DFT results

| Crystal | Method | Work of separation (WoS) [J m-2] | Shortest nearest-neighbor distance across the interface [Å] | Interface dipole [eV] |
|---|---|---|---|---|
| Fm3̄m MgO(100)/R3̄m KYS₂(0001), lattice match 2 | r2SCAN+rVV10 | 0.163 | 3.52 | 0.104 |